Computed values

compound, symmetry, case, method, calculated energy gap [eV]
UNi2Sn, Fm-3m, "(110) surface, 9.0 Å film", DFT (LDA), 0.00
PdTa, "P4/mmm, No. 123", "(110)-oriented surface, 5.9-Å-thick slab", HISS, 0.00
AlCu2Pt, "F-43m, No. 216", -, HSE12s, 0.00
Al2SrBa2As4, "C2/m, No. 12", "(010)-oriented surface, 6.2-Å-thick slab", hybrid DFT (HSE06), 0.64
Pd2YSb, -, "(11-20) slab, film thickness ~11 Å, plane indexed on the ordered lattice, Ag replacing the outermost Pd atoms", hybrid DFT (HSE06), 0.00
In3Pd2Mg2, "C2/m, No. 12", "(110)-oriented surface, 7.8-Å-thick slab", DFT (r2SCAN), 0.00
RuMg2H6, "Fm-3m, No. 225", "(111)-oriented surface, 15.2-Å-thick slab", SCAN, 3.59
AgSr4, "I4/m, No. 87", "(001)-oriented surface, 6.0-Å-thick slab", hybrid DFT (HSE06), 0.00
AlCuCo, "P21/m, No. 11", "(100)-oriented surface, 7.7-Å-thick slab", DFT (LDA), 0.00
LaNi3Zn2, -, "(110) film, about 12 Å thick (on the ordered crystal's own axes), with Pt for the outermost Ni", hybrid DFT (HSE06), 0.00
Al4Ni2HfY, "Amm2, No. 38", "(010)-oriented surface, 8.1-Å-thick slab", DFT (PBEsol), 0.00
TaCuRb2Se4, "Fddd, No. 70", "(010)-oriented surface, 10.4-Å-thick slab", hybrid DFT (HSE06), 2.09